At the MACE-MPA-0+D3(BJ) (machine-learned potential) level, HfGeSnSiO$_{8}$ [I$\bar{4}$m2, no. 119] (remark: doubtful: the cell and its end members may not have kept one structure) shows a HfGeSi$_{2}$O$_{8}$–HfGeSn$_{2}$O$_{8}$ mixing energy (I$\bar{4}$m2 endmembers as reference) of -68.20 meV/atom.